DFT results

DFT (r2SCAN) run on monoclinic ZrO₂ (P2₁/c), oxygen monovacancy (V_O), fourfold-coordinated O site, neutral charge state (remark: a lower structure may have been missed; this charge state may not be the stable one) finished: distance from the vacant site to Zr (the 2 nearest Zr) = 2.16 Å, distance from the vacant site to Zr (the 3rd nearest Zr) = 2.26 Å, distance from the vacant site to Zr (the 4th nearest Zr) = 2.28 Å, distance from the vacant site to O (the 2 nearest O) = 2.52 Å, distance from the vacant site to O (the 3rd nearest O) = 2.60 Å, distance from the vacant site to O (the 4th nearest O) = 2.61 Å